At the r2SCAN shifted to the HSE06 gap level, the potassium aluminum phosphide KAlP [C2/m] shows a long-wavelength refractive index of 2.67, an electronic contribution to the dielectric constant of 7.12, an index of refraction at 589 nm of 3.07, a Δn (long-wavelength limit) of 0.261, a birefringence at a wavelength of 589 nm of 0.591 and an energy at which direct absorption first reaches 1 per micrometre of 2.18 eV.
At the DFT (r2SCAN) level, Mg4NbRh5 intermetallic [P4/mmm] shows an elastic tensor component C11 of 194 GPa, an elastic tensor component C12 of 101 GPa, an elastic tensor component C13 of 99.9 GPa, an elastic tensor component C33 of 205 GPa, an elastic tensor component C44 of 71.2 GPa and an elastic tensor component C66 of 85.6 GPa.
At the r2SCAN+rVV10 level, the barium europium magnesium arsenide BaEuMgAs2 [Cmc21] shows a mean Bader atomic volume of barium of 30.2 Å³, a mean Bader atomic volume of europium of 21.3 Å³, a mean Bader atomic volume of magnesium of 7.3 Å³ and a mean Bader atomic volume of arsenic of 43.1 Å³.
According to DFT (r2SCAN), Ca8PdAg2 intermetallic [C2/m] has a ħω_p (intraband, unscreened) of 3.29 eV, a lowest principal unscreened plasma frequency of 3.12 eV, a lowest volume plasmon energy E_p of 9.52 eV, a localised surface plasmon Q factor (−ε_1/ε_2) for 633 nm light of 1.2, a solar-weighted absorptance of an optically thick sample of 32 % and a luminous transmittance of a 10 nm thick film of 54 %.
According to DFT (r2SCAN), InGa2Sn2 intermetallic [P4/mbm] has an imaginary dielectric function ε_2 (interband only) at 0.5 eV of 173, an imaginary dielectric function ε_2 (interband only) at 0.75 eV of 85, an imaginary dielectric function ε_2 (interband only) at 1 eV of 75, an imaginary dielectric function ε_2 (interband only) at 1.25 eV of 70, an imaginary dielectric function ε_2 (interband only) at 1.5 eV of 53 and an imaginary dielectric function ε_2 (interband only) at 2 eV of 24.
According to DFT (r2SCAN), VPt14Zn intermetallic [P4/mmm] has a magnetization M of 0.00 μ_B/atom.
According to r2SCAN+rVV10, CdPo [F-43m] has a D(E_F) of 0.002 per eV per atom.
At the DFT (r2SCAN) level, the 99Ru Mössbauer spectrum of YRuIrGe2 [I-4m2] shows a Ru Mössbauer shift δ (w.r.t. Ru metal) of -0.51 mm/s and a Ru Mössbauer quadrupole coupling constant e²qQ of -0.03 mm/s.
According to DFT (r2SCAN), the barium scandium neptunium oxide Ba2ScNpO6 [C2/m] has a mean atomic volume of 15.2 A^3/atom.
At the DFT (r2SCAN) level, Pt2Ag2Au5 intermetallic [P-1] shows an average Pt Bader charge of -0.14 e, an average Ag Bader charge of 0.30 e and an average Au Bader charge of -0.06 e.
At the DFT (r2SCAN) level, YbCaGe2N4 [I-4] shows an Yb 5d electron count per atom (filled states) of 1.0, a band center ε_5d − E_VBM of occupied Yb states of -5.27 eV, an Yb 4f electron count per atom (filled states) of 13.9, a band center ε_4f − E_VBM of occupied Yb states of -0.07 eV, a Ge 4s electron count per atom (filled states) of 0.6 and a band center ε_4s − E_VBM of occupied Ge states of -9.94 eV.
At the r2SCAN+U level, CrAg2H2F8 [C2/m] shows a Fermi-level DOS projected onto Ag 4d orbitals (per eV per Ag atom) of 0.85, a Fermi-level DOS projected onto Cr 3d orbitals (per eV per Cr atom) of 0.70, a Fermi-level DOS projected onto H 1s orbitals (per eV per H atom) of 0.001 and a Fermi-level DOS projected onto F 2p orbitals (per eV per F atom) of 0.12.